1. Si(110), with one H on each top Si atom, etch step (*Si)(*SiH)2SiF + H2O2(g) → (*Si)(*SiH)SiF(OH) + *SiH(OH) (H2O2 breaking the Si-Si chain bond), 1.25 nm² cell: r2SCAN+rVV10 change in perpendicular dipole moment per cell from the starting surface to the end of the step (positive towards the vacuum, any evolved gas removed) 0.15 e Å